Computed values

crystal; space group; case; theory; remark; result
TiW3Al2C2; P3m1; (11-20) surface, 6.0 Å film; PET-OMat-S (machine-learned potential); -; surface energy 2.50 J/m^2
Au3CuIn2; P4mm; (110) surface, 7.5 Å film; r2SCAN+D4; -; calculated band gap Eg 0.00 eV
CdZnNCl; R3m, no. 160; -; DFT-PBEsol; -; "unit-cell edge length a 3.462 angstrom; length of lattice vector c 20.59 angstrom; crystallographic density Dx 5.296 g/cc; average nearest-neighbor distance ⟨dNN⟩ 2.180 angstrom; separation of the closest pair of atoms 2.011 angstrom"
MnCo2Pd; P4mm, no. 99; -; DFT-PBE; -; "DOS within ~0.2 eV of EF 0.713 states/eV per atom; mean magnitude of the group velocity on the Fermi surface 3.092 10⁵ m/s; spin polarization near the Fermi level -48.91 %; max. atomic spin moment ms 3.438 μ_B"
Ba2Pd4PNSb2; P4mm, no. 99; -; DFT-PBE; doubtful; DOS within ~0.4 eV of EF 0.431 states/eV per atom
Sn2GeSiO8; P2, no. 3; Sb at the Ge position, 1 in 4; r2SCAN+D3(BJ); doubtful: it includes the strain energy of another functional's geometry; energy of substitution 2.75 eV
NbWO4; Cmmm, no. 65; neutral W monovacancy, 24-atom cell; RPBE; -; DOS within ~0.4 eV of EF 0.329 states/eV per atom
In3PAsSb; P3m1; -; MACE-MPA-0 (machine-learned potential); -; enthalpy of formation -0.17 eV per atom